DFT results

## monoclinic MoO6PaPb2 (space group C2/m)
r²SCAN+U results
theoretical bandgap energy: 1.20 eV

## orthorhombic MgNiSn (space group Pnma)
HSE06 results
theoretical bandgap energy: 0.00 eV

## triclinic AmO5SiV (space group P-1)
HSE06 results
theoretical bandgap energy: 2.06 eV

## rhombohedral Br3CsTl (space group R-3)
HSE06 results
theoretical bandgap energy: 1.04 eV

## hexagonal AgCeGe (space group P63mc)
HSE06 results
theoretical bandgap energy: 0.00 eV

## Eu3Gd(PO4)4 (space group Cm)
r2SCAN results
theoretical bandgap energy: 0.58 eV

## triclinic CrMoTe4 (space group P1)
HSE06 results
theoretical bandgap energy: 0.00 eV

## Fr2AmO4 (space group I4/mmm)
HSE06 results
theoretical bandgap energy: 1.66 eV

## trigonal Br6CdRbTl (space group P312)
r²SCAN+rVV10 results
theoretical bandgap energy: 2.00 eV

## DyRh2Ge2 (space group I4/mmm)
r2SCAN results
remark: 4f levels left out
theoretical bandgap energy: 0.00 eV

## tetragonal AsPd2SbSr (space group P4/nmm)
HSE06 results
theoretical bandgap energy: 0.00 eV

## monoclinic Ag2Bi3LiS6 (space group C2/m)
HSE06 results
theoretical bandgap energy: 1.20 eV